DFT results

At the RPBE level, diamond-cubic Sn (+1% (111) biaxial strain) shows a near-Fermi-level density of states (DOS, window half-width ≈ 0.2 eV) of 0.046 states/eV per atom.

According to r²SCAN, KScNb2O6 (Amm2) has a near-Fermi-level density of states (DOS, window half-width ≈ 0.2 eV) of 0.324 states/eV per atom.

According to GGA-PBE, CuRuRhNi (F-43m) has a near-Fermi-level density of states (DOS, window half-width ≈ 0.2 eV) of 1.077 states/eV per atom and a ⟨v_F⟩ of 1.818 10⁵ m/s.

At the LDA level, AlCu (P-1) (+2% uniaxial strain along [001], other dimensions held) shows a near-Fermi-level density of states (DOS, window half-width ≈ 0.2 eV) of 0.221 states/eV per atom.

According to GGA-PBEsol, Hf2NbO6 (P-3m1) has a near-Fermi-level density of states (DOS, window half-width ≈ 0.2 eV) of 0.699 states/eV per atom.

At the GFN1-xTB (tight binding) level, a two-dimensional crystal of NbSe2 (+2% uniaxial strain along the shortest lattice vector, other dimensions fixed) shows a near-Fermi-level density of states (DOS, window half-width ≈ 0.2 eV) of 1.599 states/eV per atom, a strain energy of 1.597 meV atom⁻¹ and a 2D uniaxial stress σ (positive in tension) of 0.743 N/m.

At the PBE+D3(BJ) level, VSnS4 (P-3m1) (+2% uniaxial strain parallel to [1-100]) shows a near-Fermi-level density of states (DOS, window half-width ≈ 0.2 eV) of 0.342 states/eV per atom, a spin polarisation near the Fermi level of 88.15 %, a maximum local spin moment of 1.140 Bohr magnetons, a strain energy of 2.868 meV atom⁻¹ and a longitudinal stress in uniaxial tension (+) or compression (−) of 2.228 GPa.

Measurements on VFe (Pm-3m) find an ordered moment of 0.9 μB (for Fe, ordered alloy, sublattice average, slight atomic disorder, neutron diffraction). According to AM05, VFe (Pm-3m) has a near-Fermi-level density of states (DOS, window half-width ≈ 0.2 eV) of 1.400 states/eV per atom, a ⟨v_F⟩ of 2.672 10⁵ m/s, a spin polarisation near the Fermi level of 59.35 % and a maximum local spin moment of 0.870 Bohr magnetons.